- tetragonal Ti2OsPdSb2 (I-42d, tetragonal): r²SCAN shifted to the HSE06 gap computed E_onset − E_g 0.29 eV, optical absorption edge at 10 μm⁻¹ (direct transitions only) 1.79 eV, direct contribution to the absorption coefficient at 589 nm 51 per μm, ideal PCE at 0.5 μm absorber thickness (direct transitions only) 25.2 %
- monoclinic ZrTi2Ni2Pd2As4 (Pm, monoclinic): r²SCAN DOS at E_F 0.17 per eV per atom
- monoclinic K2ThPuTe4 (P2/m, monoclinic): r²SCAN+rVV10 d_NN(Th–Te) 3.14 angstrom, d_NN(Pu–Te) 3.20 angstrom, d_NN(K–Te) 3.46 angstrom
- monoclinic RbAuTe4 (C2/c, monoclinic): r²SCAN+rVV10 energy above hull (E_hull) 43 meV/atom, atomization energy per atom 2.81 eV atom⁻¹, D_calc 5.94 g/cm³, formation energy E_f calculated with spin–orbit coupling (SOC) -0.367 eV atom⁻¹
- monoclinic NbVTe4 (P2/m, monoclinic): r²SCAN+rVV10 V_zz(V) -3.71 ×10²¹ V/m², asymmetry parameter of the electric field gradient at V 0.32, magnitude of e²qQ/h at the V site 4.67 MHz, highest NQR transition frequency for V 0.990 MHz
- hexagonal Mo5Ge3C (P6_3/mcm, hexagonal): r²SCAN bulk modulus 226 GPa
- rhombohedral Fe6Pd12Zn (R-3, rhombohedral): r²SCAN with spin–orbit coupling magnetocrystalline anisotropy constant -0.29 MJ/m³, magnetocrystalline anisotropy (MCA) -0.081 meV per magnetic atom, spin magnetization μ₀M 1.00 T
- monoclinic Ba2As3O6Br (P2_1/m, monoclinic): r²SCAN Bader partial charge averaged over Ba sites 1.64 e, Bader partial charge averaged over As sites 1.72 e, Bader partial charge averaged over O sites -1.28 e, Bader partial charge averaged over Br sites -0.79 e